DFT results

formula  system  method  remark  Cl 2p3/2 core ionization energy (relative to the vacuum level of the surface with no adsorbate, calibrated using one experimental peak) [eV]
fluorinated m-HfO₂(001) with 7.6 bridging F/nm²  Cl atom (bonded to Ti; Cl-Ti 2.19 Å) of intact adsorbed TiCl4, surface coverage 0.95 nm⁻²  HSE06 ΔSCF on r2SCAN+rVV10 geometries  its lab check passed, but had no case like this; one of several forms of this termination; the surface is metastable, as it has a lower form  204.46